Computed values

indium-doped zinc blende AlN, 16.7 at.% on the cation sublattice, 0 GPa, Al40In8N48 quasirandom supercell, single configuration; r²SCAN (remark: not checked against measurements); ΔE vs. wurtzite (B4): 16.2 meV per formula unit
ytterbium-doped AlN, hexagonal BN-like polymorph with planarity enforced, 8.33% cation-site doping, 0 GPa, Al44Yb4N48 quasirandom supercell, single configuration; r2SCAN+rVV10 (remark: not checked against measurements); ΔE vs. wurtzite (B4): 205.9 meV per formula unit